Relaxed structures from a DFT study of Au on Si's site near the interface of pseudomorphic Si0.75Ge0.25 on Si(001)

They can include metastable forms and reference structures, such as a clean host or a free molecule. Learned potentials proposed many of the starting structures, and made any amorphous part.

A periodic cell (AuGe30Si209, net moment 3 μB), relaxed in r2SCAN:
240
Lattice="12.174 0 0 0 12.174 0 0 0 32.9198" pbc="T T T"
Si 7.915 0.599 0.691
Si 11.563 1.854 0.697
Si 3.038 3.032 0.715
Si 6.68 4.287 0.693
Ge 10.344 5.476 0.718
Si 1.829 6.685 0.712
Si 5.469 7.926 0.71
Ge 9.121 9.136 0.717
Ge 0.628 10.31 0.694
Si 4.269 11.565 0.718
Ge 0.013 0.026 2.091
Si 3.659 1.216 2.084
Ge 7.31 2.444 2.086
Si 10.968 3.634 2.108
Si 2.407 4.851 2.065
Si 6.105 6.109 2.059
Si 9.75 7.31 2.122
Si 1.23 8.481 2.111
Si 4.857 9.739 2.09
Si 8.473 10.979 2.091
Ge 4.249 5.497 3.441
Si 7.911 6.71 3.44
Si 1.863 0.61 3.47
Si 5.469 1.798 3.464
Si 9.162 3.03 3.479
Si 0.603 4.276 3.462
Si 11.58 7.895 3.478
Si 3.04 9.136 3.468
Si 6.671 10.353 3.463
Ge 10.307 11.568 3.499
Si 6.088 0.003 4.841
Si 3.612 7.319 4.843
Si 7.295 8.517 4.793
Si 10.973 9.71 4.831
Si 2.465 10.974 4.827
Si 9.721 1.244 4.894
Ge 1.21 2.435 4.87
Ge 4.869 3.627 4.878
Ge 8.532 4.879 4.855
Si 0.004 6.078 4.858
Si 7.888 0.64 6.224
Si 1.822 6.683 6.227
Ge 5.48 7.885 6.206
Ge 9.135 9.08 6.204
Ge 0.62 10.367 6.225
Si 4.261 11.615 6.202
Si 11.536 1.825 6.27
Si 3.03 3.05 6.283
Si 6.707 4.253 6.263
Si 10.382 5.465 6.252
Si -0.001 0.027 7.643
Si 3.655 1.225 7.618
Si 7.303 2.439 7.62
Si 10.959 3.65 7.637
Si 2.429 4.878 7.624
Si 6.081 6.054 7.624
Si 9.723 7.25 7.619
Si 1.209 8.499 7.585
Ge 4.881 9.785 7.6
Ge 8.538 10.975 7.613
Si 1.834 0.629 8.989
Si 5.475 1.855 8.978
Si 9.127 3.03 8.994
Si 0.613 4.266 9.001
Si 4.262 5.448 8.987
Si 7.904 6.65 8.975
Ge 11.555 7.915 9.003
Ge 3.007 9.144 9
Si 6.71 10.355 9
Si 10.375 11.573 9.021
Ge 6.113 0.027 10.372
Si 9.729 1.21 10.364
Si 1.252 2.453 10.358
Si 4.869 3.648 10.377
Si 8.49 4.843 10.351
Si 0.026 6.075 10.384
Ge 3.659 7.269 10.407
Ge 7.314 8.504 10.375
Si 10.952 9.761 10.409
Si 2.378 10.986 10.373
Ge 11.588 1.793 11.739
Si 6.692 4.255 11.747
Ge 10.321 5.508 11.735
Si 7.946 0.629 11.781
Si 3.047 3.059 11.752
Si 1.809 6.674 11.79
Si 5.499 7.874 11.792
Si 9.136 9.159 11.777
Si 0.607 10.342 11.766
Ge 4.221 11.578 11.761
Si 3.615 1.247 13.14
Si 7.321 2.453 13.125
Si 2.449 4.866 13.147
Si 6.103 6.061 13.149
Si 9.7 7.337 13.141
Si 1.238 8.524 13.122
Si 8.52 10.972 13.145
Ge 10.952 3.653 13.169
Ge 4.877 9.711 13.182
Si 0.009 12.134 13.16
Si 1.83 0.582 14.506
Ge 5.476 1.829 14.523
Si 9.092 3.073 14.536
Si 0.645 4.249 14.51
Si 4.273 5.472 14.514
Si 7.907 6.703 14.526
Ge 11.556 7.947 14.51
Si 6.728 10.357 14.549
Si 10.343 11.561 14.505
Si 3.016 9.104 14.551
Ge 9.717 1.22 15.907
Ge 1.229 2.417 15.916
Si 4.872 3.68 15.918
Si 8.513 4.89 15.906
Ge 0.015 6.066 15.92
Si 3.662 7.287 15.896
Si 7.312 8.523 15.904
Si 10.939 9.777 15.914
Si 2.432 10.948 15.892
Si 6.082 12.151 15.921
Si 0.59 10.408 17.238
Si 7.879 0.597 17.301
Si 11.552 1.841 17.309
Si 3.08 3.04 17.295
Si 6.696 4.274 17.276
Si 10.324 5.473 17.293
Si 1.875 6.658 17.273
Si 5.48 7.915 17.264
Si 9.13 9.134 17.277
Si 4.251 11.548 17.27
Si -0.001 0.009 18.649
Si 3.665 1.204 18.642
Si 7.296 2.441 18.641
Si 6.078 6.093 18.638
Si 9.728 7.308 18.644
Au 1.219 8.536 18.642
Si 4.876 9.735 18.638
Si 8.521 10.953 18.649
Si 10.942 3.662 18.659
Si 2.443 4.857 18.655
Si 1.833 0.61 20.002
Si 5.479 1.826 20.009
Si 9.12 3.039 20.012
Si 0.604 4.266 20.007
Si 4.261 5.483 20.011
Si 7.899 6.697 20.006
Si 11.521 7.896 20.037
Si 3.091 9.152 20.043
Si 6.7 10.347 20.009
Si 10.35 11.56 20.006
Si 6.088 -0.001 21.369
Si 9.736 1.212 21.368
Si 1.217 2.436 21.364
Si 4.87 3.655 21.369
Si 8.518 4.871 21.367
Si 12.169 6.084 21.376
Si 3.658 7.307 21.377
Si 7.301 8.521 21.371
Si 10.949 9.737 21.374
Si 2.442 10.966 21.376
Si 7.913 0.605 22.732
Si 11.564 1.824 22.726
Si 3.041 3.049 22.727
Si 6.695 4.261 22.732
Si 10.341 5.47 22.736
Si 1.824 6.702 22.729
Si 5.484 7.911 22.742
Si 9.121 9.133 22.74
Si 0.609 10.347 22.726
Si 4.266 11.578 22.74
Si 12.173 -0.001 24.088
Si 3.652 1.229 24.096
Si 7.305 2.433 24.091
Si 10.954 3.645 24.095
Si 2.433 4.874 24.088
Si 6.092 6.084 24.099
Si 9.739 7.303 24.091
Si 1.216 8.525 24.092
Si 4.868 9.743 24.091
Si 8.515 10.958 24.101
Si 1.824 0.613 25.45
Si 5.479 1.831 25.455
Si 9.129 3.038 25.455
Si 0.607 4.263 25.45
Si 4.259 5.479 25.451
Si 7.918 6.692 25.457
Si 11.564 7.914 25.452
Si 3.042 9.134 25.451
Si 6.69 10.349 25.458
Si 10.348 11.566 25.454
Si 6.081 0.002 26.816
Si 9.738 1.216 26.819
Si 1.216 2.438 26.813
Si 4.87 3.655 26.814
Si 8.522 4.864 26.817
Si 12.172 6.088 26.814
Si 3.651 7.307 26.808
Si 7.305 8.521 26.813
Si 10.956 9.74 26.814
Si 2.434 10.961 26.811
Si 7.908 0.608 28.175
Si 11.566 1.83 28.177
Si 3.044 3.046 28.173
Si 6.693 4.259 28.176
Si 10.347 5.474 28.175
Si 1.827 6.699 28.17
Si 5.478 7.91 28.168
Si 9.13 9.133 28.175
Si 0.61 10.35 28.171
Si 4.256 11.568 28.177
Si 0.004 0.002 29.532
Si 3.65 1.222 29.538
Si 7.298 2.432 29.538
Si 10.957 3.653 29.543
Si 2.436 4.874 29.531
Si 6.079 6.085 29.533
Si 9.733 7.301 29.53
Si 1.221 8.525 29.532
Si 4.871 9.736 29.526
Si 8.52 10.959 29.537
Si 1.827 0.61 30.898
Si 5.473 1.827 30.906
Si 9.124 3.04 30.897
Si 0.616 4.265 30.896
Si 4.256 5.48 30.902
Si 7.903 6.697 30.888
Si 11.563 7.909 30.881
Si 3.053 9.126 30.892
Si 6.69 10.349 30.893
Si 10.351 11.574 30.89
Si 8.495 4.867 32.243
Si 0.018 6.098 32.249
Si 7.275 8.516 32.247
Si 10.953 9.736 32.225
Si 2.472 10.961 32.244
Si 9.742 1.219 32.263
Si 1.219 2.438 32.259
Si 4.856 3.654 32.268
Si 3.649 7.305 32.27
Si 6.086 12.171 32.263

A periodic cell (AuGe30Si209, charge -3), relaxed in r2SCAN:
240
Lattice="12.174 0 0 0 12.174 0 0 0 32.9198" pbc="T T T"
Si 7.914 0.599 0.69
Si 11.56 1.857 0.697
Si 3.038 3.032 0.717
Si 6.678 4.288 0.692
Ge 10.341 5.478 0.717
Si 1.826 6.686 0.713
Si 5.468 7.925 0.711
Ge 9.118 9.137 0.716
Ge 0.627 10.309 0.695
Si 4.267 11.565 0.718
Ge 0.012 0.028 2.091
Si 3.66 1.215 2.085
Ge 7.31 2.445 2.086
Si 10.967 3.636 2.109
Si 2.405 4.852 2.064
Si 6.105 6.109 2.061
Si 9.748 7.313 2.124
Si 1.229 8.481 2.114
Si 4.856 9.74 2.092
Si 8.473 10.981 2.093
Ge 4.247 5.5 3.442
Si 7.91 6.714 3.441
Si 1.865 0.613 3.47
Si 5.47 1.8 3.465
Si 9.162 3.034 3.48
Si 0.601 4.28 3.462
Si 11.578 7.899 3.481
Si 3.039 9.139 3.47
Si 6.671 10.357 3.465
Ge 10.307 11.571 3.502
Si 6.088 0.007 4.843
Si 3.612 7.324 4.846
Si 7.298 8.523 4.792
Si 10.973 9.714 4.835
Si 2.467 10.977 4.829
Si 9.722 1.249 4.895
Ge 1.21 2.439 4.868
Ge 4.87 3.63 4.879
Ge 8.532 4.883 4.857
Si 0.005 6.082 4.859
Si 7.89 0.645 6.224
Si 1.822 6.69 6.23
Ge 5.482 7.893 6.207
Ge 9.134 9.085 6.21
Ge 0.622 10.371 6.229
Si 4.261 11.62 6.207
Si 11.538 1.83 6.272
Si 3.029 3.057 6.285
Si 6.706 4.26 6.267
Si 10.383 5.471 6.255
Si 0.001 0.033 7.647
Si 3.652 1.232 7.618
Si 7.306 2.446 7.62
Si 10.965 3.655 7.636
Si 2.432 4.886 7.626
Si 6.084 6.063 7.626
Si 9.724 7.254 7.625
Si 1.211 8.504 7.591
Ge 4.884 9.791 7.607
Ge 8.539 10.982 7.62
Si 1.835 0.636 8.994
Si 5.472 1.866 8.972
Si 9.135 3.034 8.99
Si 0.617 4.274 9.002
Si 4.266 5.461 8.986
Si 7.907 6.655 8.979
Ge 11.556 7.921 9.011
Ge 3.007 9.152 9.008
Si 6.713 10.363 9.009
Si 10.378 11.581 9.027
Si 8.502 4.845 10.348
Ge 6.105 0.043 10.371
Si 9.734 1.221 10.369
Si 1.255 2.462 10.36
Si 4.875 3.663 10.372
Si 0.03 6.081 10.392
Ge 3.662 7.276 10.417
Ge 7.319 8.509 10.384
Si 10.955 9.769 10.418
Si 2.38 10.995 10.383
Ge 11.592 1.806 11.746
Si 3.054 3.076 11.747
Si 6.707 4.256 11.74
Ge 10.325 5.517 11.743
Si 7.938 0.646 11.775
Si 1.811 6.683 11.802
Si 5.504 7.881 11.802
Si 9.141 9.167 11.789
Si 0.61 10.35 11.777
Ge 4.223 11.587 11.773
Si 3.615 1.27 13.135
Si 7.326 2.464 13.136
Si 6.125 6.055 13.138
Si 1.24 8.533 13.136
Si 8.505 10.993 13.132
Ge 10.967 3.668 13.184
Si 2.454 4.87 13.154
Si 9.717 7.346 13.157
Ge 4.873 9.714 13.195
Si 0.009 12.149 13.163
Si 1.842 0.594 14.499
Ge 5.478 1.828 14.534
Si 9.099 3.091 14.547
Si 0.652 4.283 14.541
Si 4.303 5.465 14.495
Si 7.918 6.712 14.53
Ge 11.564 7.963 14.539
Si 10.321 11.581 14.484
Si 3.017 9.107 14.569
Si 6.732 10.359 14.556
Ge 9.718 1.234 15.91
Ge 1.232 2.426 15.918
Si 4.877 3.681 15.926
Si 8.537 4.913 15.924
Si 3.692 7.26 15.87
Si 7.328 8.528 15.917
Si 10.929 9.831 15.893
Si 2.391 10.959 15.887
Si 6.068 12.141 15.937
Ge 0.08 6.107 15.973
Si 0.568 10.381 17.229
Si 7.876 0.596 17.302
Si 11.549 1.862 17.322
Si 3.085 3.03 17.311
Si 6.708 4.28 17.279
Si 10.35 5.526 17.314
Si 1.967 6.73 17.312
Si 5.488 7.907 17.256
Si 9.15 9.146 17.281
Si 4.228 11.509 17.273
Si 12.158 0.002 18.609
Si 3.662 1.175 18.636
Si 7.297 2.442 18.644
Si 2.455 4.867 18.631
Si 6.079 6.091 18.645
Au 1.178 8.557 18.61
Si 10.948 3.692 18.655
Si 9.762 7.348 18.691
Si 4.843 9.692 18.656
Si 8.518 10.955 18.656
Si 1.816 0.578 19.986
Si 5.475 1.812 20.005
Si 9.128 3.046 20.007
Si 0.614 4.292 20.004
Si 4.262 5.469 20.013
Si 7.909 6.704 19.997
Si 3.035 9.039 20.017
Si 6.685 10.332 19.993
Si 10.357 11.554 20.005
Si 11.569 7.962 20.069
Si 1.215 2.429 21.337
Si 2.429 10.906 21.34
Si 9.733 1.207 21.359
Si 4.87 3.642 21.366
Si 8.519 4.875 21.365
Si 12.145 6.109 21.377
Si 3.677 7.289 21.399
Si 7.292 8.517 21.376
Si 10.908 9.733 21.405
Si 6.081 12.156 21.362
Si 7.907 0.597 22.727
Si 11.565 1.822 22.715
Si 3.033 3.038 22.718
Si 6.696 4.253 22.728
Si 10.348 5.458 22.739
Si 1.818 6.69 22.724
Si 0.597 10.34 22.718
Si 4.24 11.56 22.713
Si 5.49 7.89 22.755
Si 9.096 9.145 22.76
Si 3.651 1.213 24.079
Si 7.3 2.425 24.087
Si 10.945 3.632 24.098
Si 2.425 4.865 24.083
Si 6.101 6.07 24.109
Si 9.73 7.297 24.087
Si 1.211 8.518 24.083
Si 4.86 9.736 24.082
Si 8.493 10.959 24.116
Si 12.17 12.168 24.08
Si 1.821 0.609 25.441
Si 5.471 1.824 25.45
Si 0.603 4.253 25.448
Si 4.255 5.469 25.446
Si 11.559 7.909 25.446
Si 3.036 9.128 25.444
Si 9.123 3.023 25.458
Si 7.923 6.68 25.465
Si 6.669 10.353 25.464
Si 10.343 11.563 25.45
Si 6.069 0.002 26.822
Si 9.731 1.205 26.821
Si 1.216 2.432 26.811
Si 4.865 3.649 26.812
Si 8.524 4.853 26.82
Si 12.168 6.082 26.808
Si 3.648 7.301 26.802
Si 7.299 8.517 26.809
Si 10.952 9.735 26.808
Si 2.429 10.957 26.805
Si 7.902 0.601 28.178
Si 11.563 1.825 28.173
Si 3.041 3.043 28.174
Si 6.689 4.254 28.173
Si 10.348 5.466 28.175
Si 1.823 6.696 28.166
Si 5.473 7.905 28.166
Si 9.124 9.131 28.169
Si 0.606 10.347 28.167
Si 4.245 11.568 28.179
Si 0 -0.001 29.53
Si 3.645 1.22 29.542
Si 7.295 2.428 29.538
Si 10.958 3.648 29.545
Si 2.433 4.872 29.529
Si 6.076 6.08 29.532
Si 9.73 7.298 29.526
Si 1.218 8.522 29.529
Si 4.866 9.733 29.524
Si 8.516 10.953 29.54
Si 1.821 0.609 30.9
Si 5.471 1.826 30.907
Si 9.122 3.039 30.896
Si 0.616 4.263 30.898
Si 4.253 5.479 30.901
Si 7.901 6.696 30.887
Si 11.56 7.907 30.879
Si 3.049 9.123 30.892
Si 6.686 10.346 30.892
Si 10.348 11.572 30.89
Si 8.493 4.866 32.24
Si 0.017 6.097 32.247
Si 7.273 8.514 32.244
Si 10.951 9.734 32.222
Si 2.47 10.96 32.243
Si 9.74 1.218 32.261
Si 1.218 2.438 32.262
Si 4.854 3.653 32.267
Si 3.647 7.304 32.271
Si 6.084 12.169 32.262

A periodic cell (AuGe30Si209, charge -2, net moment 1 μB), relaxed in r2SCAN:
240
Lattice="12.174 0 0 0 12.174 0 0 0 32.9198" pbc="T T T"
Si 7.912 0.6 0.691
Si 11.56 1.855 0.698
Si 3.036 3.032 0.716
Si 6.678 4.287 0.693
Ge 10.341 5.477 0.716
Si 1.826 6.685 0.712
Si 5.466 7.925 0.71
Ge 9.118 9.136 0.716
Ge 0.625 10.309 0.694
Si 4.266 11.565 0.718
Ge 0.013 0.027 2.092
Si 3.66 1.216 2.085
Ge 7.309 2.445 2.086
Si 10.966 3.636 2.108
Si 2.406 4.853 2.066
Si 6.104 6.11 2.06
Si 9.75 7.311 2.122
Si 1.23 8.482 2.111
Si 4.857 9.74 2.091
Si 8.473 10.981 2.091
Ge 4.248 5.5 3.444
Si 7.911 6.714 3.441
Si 1.864 0.612 3.471
Si 5.47 1.8 3.466
Si 9.162 3.034 3.481
Si 0.601 4.279 3.462
Si 11.58 7.899 3.479
Si 3.04 9.139 3.47
Si 6.672 10.357 3.464
Ge 10.307 11.571 3.501
Si 6.09 0.007 4.844
Si 3.615 7.324 4.846
Si 7.299 8.523 4.794
Si 10.975 9.714 4.835
Si 2.468 10.977 4.83
Si 9.722 1.248 4.896
Ge 1.211 2.439 4.869
Ge 4.871 3.63 4.881
Ge 8.534 4.884 4.857
Si 0.007 6.083 4.86
Si 7.89 0.645 6.227
Si 1.825 6.69 6.23
Ge 5.484 7.895 6.208
Ge 9.137 9.086 6.209
Ge 0.622 10.371 6.229
Si 4.263 11.62 6.207
Si 11.539 1.829 6.272
Si 3.03 3.057 6.285
Si 6.709 4.26 6.266
Si 10.385 5.472 6.255
Si 0.003 0.033 7.648
Si 3.655 1.233 7.619
Si 7.307 2.446 7.622
Si 10.966 3.657 7.637
Si 2.434 4.886 7.627
Si 6.088 6.065 7.625
Si 9.728 7.256 7.625
Si 1.213 8.505 7.592
Ge 4.886 9.793 7.608
Ge 8.542 10.983 7.62
Si 1.837 0.637 8.995
Si 5.474 1.866 8.976
Si 9.136 3.036 8.993
Si 0.618 4.275 9.004
Si 4.27 5.462 8.987
Si 7.91 6.657 8.98
Ge 11.56 7.922 9.011
Ge 3.01 9.152 9.01
Si 6.715 10.364 9.008
Si 10.38 11.582 9.029
Ge 6.11 0.041 10.373
Si 9.736 1.222 10.37
Si 1.258 2.463 10.361
Si 4.878 3.665 10.374
Si 8.506 4.849 10.352
Si 0.033 6.083 10.393
Ge 3.666 7.277 10.417
Ge 7.322 8.512 10.385
Si 10.958 9.77 10.419
Si 2.382 10.996 10.383
Ge 11.595 1.808 11.748
Si 3.057 3.079 11.746
Si 6.709 4.259 11.742
Ge 10.33 5.518 11.747
Si 7.942 0.645 11.777
Si 1.815 6.685 11.802
Si 5.507 7.883 11.802
Si 9.144 9.168 11.789
Si 0.612 10.351 11.779
Ge 4.227 11.587 11.773
Si 3.619 1.272 13.132
Si 7.329 2.464 13.134
Si 6.126 6.06 13.142
Si 1.243 8.534 13.138
Si 8.513 10.993 13.136
Ge 10.972 3.67 13.189
Si 2.458 4.874 13.155
Si 9.721 7.35 13.159
Ge 4.876 9.716 13.198
Si 0.013 12.15 13.165
Si 1.847 0.599 14.499
Ge 5.482 1.83 14.531
Si 9.101 3.091 14.547
Si 0.656 4.287 14.543
Si 4.302 5.473 14.5
Si 7.92 6.713 14.532
Ge 11.568 7.966 14.543
Si 10.33 11.577 14.492
Si 3.019 9.111 14.573
Si 6.736 10.361 14.556
Ge 9.723 1.234 15.911
Ge 1.234 2.427 15.918
Si 4.88 3.682 15.923
Si 8.537 4.912 15.925
Si 3.689 7.265 15.88
Si 7.333 8.531 15.917
Si 10.945 9.829 15.906
Si 2.399 10.969 15.887
Si 6.075 12.146 15.934
Ge 0.078 6.112 15.976
Si 0.589 10.389 17.236
Si 7.881 0.597 17.302
Si 11.551 1.864 17.323
Si 3.089 3.03 17.307
Si 6.707 4.28 17.28
Si 10.348 5.524 17.314
Si 1.961 6.729 17.327
Si 5.493 7.91 17.257
Si 9.156 9.144 17.283
Si 4.236 11.517 17.271
Si 12.166 0.008 18.608
Si 3.663 1.179 18.636
Si 7.298 2.442 18.643
Si 2.451 4.861 18.633
Si 6.073 6.09 18.647
Au 1.164 8.548 18.622
Si 10.943 3.692 18.657
Si 9.748 7.341 18.691
Si 4.858 9.704 18.652
Si 8.525 10.955 18.654
Si 1.818 0.584 19.987
Si 5.476 1.814 20.005
Si 9.124 3.045 20.01
Si 0.609 4.289 20.005
Si 4.255 5.467 20.014
Si 7.899 6.7 19.999
Si 3.047 9.054 19.993
Si 6.694 10.334 19.995
Si 10.363 11.552 20.001
Si 11.555 7.94 20.064
Si 1.211 2.429 21.341
Si 2.43 10.904 21.326
Si 9.733 1.203 21.357
Si 4.868 3.642 21.366
Si 8.514 4.873 21.368
Si 12.135 6.101 21.38
Si 3.666 7.294 21.386
Si 7.29 8.516 21.377
Si 10.906 9.724 21.398
Si 6.08 12.156 21.362
Si 7.905 0.596 22.725
Si 11.561 1.819 22.717
Si 3.03 3.037 22.718
Si 6.692 4.253 22.73
Si 10.341 5.453 22.745
Si 1.813 6.689 22.717
Si 5.48 7.892 22.748
Si 0.595 10.336 22.707
Si 4.236 11.554 22.709
Si 9.095 9.143 22.759
Si 3.643 1.21 24.078
Si 7.298 2.423 24.087
Si 10.939 3.628 24.101
Si 2.423 4.867 24.079
Si 6.094 6.074 24.105
Si 9.727 7.296 24.087
Si 1.208 8.517 24.079
Si 4.857 9.735 24.081
Si 8.489 10.958 24.114
Si 12.169 12.162 24.074
Si 1.815 0.606 25.441
Si 5.466 1.821 25.445
Si 0.6 4.253 25.445
Si 4.251 5.47 25.445
Si 11.557 7.907 25.444
Si 3.031 9.128 25.442
Si 10.34 11.561 25.446
Si 9.12 3.019 25.461
Si 7.917 6.681 25.462
Si 6.666 10.35 25.464
Si 6.064 0 26.82
Si 9.73 1.202 26.823
Si 1.211 2.431 26.809
Si 4.862 3.647 26.807
Si 8.52 4.853 26.819
Si 12.166 6.081 26.807
Si 3.644 7.301 26.801
Si 7.295 8.516 26.809
Si 10.949 9.733 26.806
Si 2.426 10.955 26.805
Si 7.898 0.598 28.177
Si 11.56 1.824 28.174
Si 3.038 3.04 28.17
Si 6.686 4.252 28.173
Si 10.345 5.466 28.174
Si 1.82 6.694 28.165
Si 5.469 7.905 28.164
Si 9.122 9.129 28.169
Si 0.602 10.345 28.166
Si 4.242 11.566 28.179
Si 3.642 1.22 29.541
Si 7.293 2.427 29.537
Si 10.955 3.648 29.543
Si 2.432 4.87 29.528
Si 6.073 6.08 29.529
Si 9.729 7.297 29.525
Si 1.215 8.521 29.528
Si 4.865 9.732 29.524
Si 8.512 10.952 29.537
Si -0.001 12.171 29.53
Si 1.819 0.608 30.9
Si 5.469 1.824 30.905
Si 9.12 3.038 30.895
Si 0.614 4.262 30.896
Si 4.251 5.477 30.9
Si 7.898 6.695 30.885
Si 11.558 7.907 30.878
Si 3.047 9.123 30.89
Si 6.684 10.344 30.892
Si 10.345 11.571 30.888
Si 8.492 4.866 32.24
Si 0.016 6.097 32.248
Si 7.272 8.512 32.246
Si 10.95 9.734 32.223
Si 2.469 10.959 32.244
Si 9.74 1.217 32.262
Si 1.216 2.437 32.262
Si 4.854 3.652 32.268
Si 3.646 7.303 32.269
Si 6.083 12.169 32.262
